Computed values

r²SCAN+rVV10 gives CaPbZnWO6 (Pc) a ΔHf of -2.29 eV atom⁻¹.
r²SCANh predicts that VFeOsAl (F-43m) has a calculated direct gap Eg^dir of 0.89 eV, a theoretical density of 10.80 g/cm^3 and an energy relative to competing phases of 92 meV per atom.
r2SCAN gives NaSr6O6(O2) (Cm) (remark: the magnetic order is undecided) a largest local moment of 0.32 μB, a net magnetization of 0.05 T and an energy of the lowest non-ferromagnetic order relative to the ferromagnetic state of 0.0 meV per magnetic atom.
HSE06 gives Ca₂SnTe₃ (I4/mmm, tetragonal) a calculated band gap of 1.01 eV.
r2SCAN predicts that rhombohedral KNbO₃ (R3m, rhombohedral) has a Fröhlich coupling constant for electrons of 2.28, a large-polaron binding energy Ep (electrons) of 208.2 meV, a Fröhlich polaron mass for electrons of 1.798 m₀, a dimensionless Fröhlich parameter α (holes) of 3.48, an Eb of the large hole polaron of 323.4 meV and a high-frequency relative permittivity used in polaron modelling of 4.87.
r²SCAN+rVV10 predicts that Ba₄Sb₂Te (I-42d, tetragonal) has a net magnetization of 0.00 μB/atom.
r2SCAN predicts that a (112)-oriented surface of ordered AcGa₀.₅Al₀.₅O₃ (P4/mmm, tetragonal) has a surface energy of 1.60 J/m^2.
r2SCAN gives ScMgHfGaB₅ (P-3m1, trigonal) an area-averaged γ of the equilibrium crystal shape (ECS) of 1.77 J/m^2, a surface area fraction of the dominant form on the equilibrium crystal shape of 53 %, a Wulff shape flatness of 2.36, a particle elongation (Gibbs–Wulff construction) of 1 and a formation energy at a particle size of 5 nm of -0.517 eV atom⁻¹.